Simulation summary

r2SCAN+rVV10 predicts that the (100) Tl₂HfO₃ surface [#4] has a surface energy γ of 0.42 J/m2. r2SCAN+rVV10 predicts that the (130) surface of LaI2Cl [I4/m] has a surface energy γ of 0.19 J/m2. r²SCAN predicts that the (01-12) BaZr₂N₃ surface [#164] has a surface energy γ of 0.99 J/m2. r²SCAN predicts that the (11-22) Nb₃W₂Si₃C surface [#193] has a surface energy γ of 2.34 J/m2.